Calculations on trigonal SiBi₄Se₇ (space group P3̄m1, No. 164) (biaxially strained by -4.5% in the (0001) plane, cell otherwise fixed) with hybrid DFT (HSE06) yield a calculated electronic band gap of 0.49 eV.
Calculations on orthorhombic Cs₂ZnS₂ (space group Ibam, No. 72) with DFT-PBEsol yield an electron effective mass m* of 0.27 m₀.
With hybrid DFT (HSE06), we obtain for SbGaN2 (space group P3m1) (at 3 GPa) a calculated electronic band gap of 0.29 eV.
With DFT (r2SCAN), we obtain for tetragonal TiTa₄Fe₅ (space group P4/mmm, No. 123) (biaxially strained by +2.4% in the (001) plane, cell otherwise fixed) (remark: doubtful) an electronic density of states near the Fermi level (within about 0.2 eV) of 0.643 states/eV per atom, a spin polarisation of the electronic states near the Fermi level of 45.45 % and a largest atomic spin magnetic moment of 1.617 μB.